Calculated properties

With rVV10, we obtain for B$_{2}$NP (P-6m2) a bulk modulus K of 88 GPa.
Calculations on Sr$_{2}$PbTi$_{3}$O$_{9}$ (P4/mmm) (under 4 GPa) with r²SCAN (remark: doubtful) yield a m$_{h}$* (harmonic average over directions) of 1.402 m₀.
Measurements on SbNbO4 (Pna21) find a band gap of 3.12 eV (powder). Calculations on SbNbO$_{4}$ (Pnna) with HSE06@PBE yield a computed smallest direct gap of 4.014 eV.
With HSE06@PBE, we obtain for MgCdTe2 (I-42d) a computed band gap of 2.16 eV.
With BLYP, we obtain for InAgO (Cmme) (remark: doubtful: it relaxed to a cell whose proportions differ from the given one's by over 8%) an E$_{form}$ of -0.47 eV per atom.
With GGA-PBEsol, we obtain for SiSe$_{2}$ (C2) (biaxially strained by +2% in the (001) plane) a CBM effective mass of 0.47 m₀.
When WSi2 (I4/mmm) is measured, the formation enthalpy is -22.168 kcal/mol, or -0.32043 eV/atom (298 K). With PET-MAD-S 1.6 (machine-learned potential), we obtain for α-WSi$_{2}$ an E$_{form}$ of -0.31 eV per atom.
With HSE06@PBE, we obtain for In$_{2}$GaAl$_{3}$N$_{6}$ (Cm) a computed smallest direct gap of 2.868 eV.
With GGA-PBE, we obtain for Ba$_{2}$Ge (Pnma) (+2% [100] uniaxial strain) a longest Ba–neighbour distance in the first coordination sphere of 3.694 Å and an average transverse strain of -0.545 %.
With GFN1-xTB (tight binding), we obtain for ordered Ge$_{0.25}$Si$_{0.75}$C (P3m1) (+0.75% [0001] uniaxial strain) a m$_{h}$* (harmonic average over directions) of 0.961 m₀, a strain energy per atom of 0.819 meV per atom and an axial stress under uniaxial loading (tensile positive) of 2.977 GPa.
With revPBE, we obtain for Li$_{4}$AgAlSn$_{2}$ (C2/m) an electronic density of states near the Fermi level (within about 0.2 eV) of 0.298 states/eV per atom.
With GGA-PBEsol, we obtain for In$_{2}$NP (P-4m2) (in the unit cell of In$_{2}$NAs) a lowest zone-centre optic mode frequency (negative when imaginary) of 86.16 cm^-1.